Computed values

| compound | symmetry | functional | result |
|---|---|---|---|
| intermetallic Sc2IrPd | P4/mmm | DFT-r2SCAN | states at Fermi level with spin-orbit coupling 0.41 per eV per atom |
| CsUSe2 (cesium uranium selenide) | R-3m | r²SCAN+rVV10 | states at Fermi level with spin-orbit coupling 0.25 per eV per atom |
| ScMnPt2 | P4/mmm | DFT-r2SCAN | states at Fermi level with spin-orbit coupling 0.30 per eV per atom; cohesive energy with spin-orbit coupling 5.41 eV/atom |
| Ca2TiPt3Si4 (calcium titanium platinum silicide) | P-4m2 | DFT-r2SCAN | states at Fermi level with spin-orbit coupling 0.39 per eV per atom; cohesive energy with spin-orbit coupling 5.22 eV/atom |
| YIn2SnSe4 (yttrium indium tin selenide) | P2/m | r²SCAN+rVV10 | states at Fermi level with spin-orbit coupling 0.30 per eV per atom |
| Ta4W5Mo4 | C2/m | DFT-r2SCAN | states at Fermi level with spin-orbit coupling 0.43 per eV per atom |
| LaScPt2Ge2 (lanthanum scandium platinum germanide) | P-3m1 | DFT-r2SCAN | states at Fermi level with spin-orbit coupling 0.32 per eV per atom |
| Ca2Pt6Si3 (calcium platinum silicide) | P-62m | DFT-r2SCAN | states at Fermi level with spin-orbit coupling 0.34 per eV per atom; cohesive energy with spin-orbit coupling 5.36 eV/atom |
| Ti8PdSi2Bi4 | I-42m | DFT-r2SCAN | states at Fermi level with spin-orbit coupling 0.73 per eV per atom |
| KCuZrTeSe2 | Cmcm | r²SCAN+rVV10 | states at Fermi level with spin-orbit coupling 0.04 per eV per atom |
| intermetallic Hf2TiRh9 | P4/mmm | DFT-r2SCAN | states at Fermi level with spin-orbit coupling 0.85 per eV per atom; cohesive energy with spin-orbit coupling 6.07 eV/atom |
| YIrGe | Pnma | DFT-r2SCAN | states at Fermi level with spin-orbit coupling 0.32 per eV per atom |
| RbRa2IrO6 (rubidium radium iridium oxide) | P2_1/c | DFT-r2SCAN | states at Fermi level with spin-orbit coupling 0.32 per eV per atom |
| intermetallic WIr2 | Pnma | DFT-r2SCAN | states at Fermi level with spin-orbit coupling 0.21 per eV per atom; cohesive energy with spin-orbit coupling 7.15 eV/atom |
| intermetallic LaAu3Sn2 | Immm | DFT-r2SCAN | states at Fermi level with spin-orbit coupling 0.35 per eV per atom |
| intermetallic WMnRuGa | F-43m | DFT-r2SCAN | states at Fermi level with spin-orbit coupling 0.14 per eV per atom |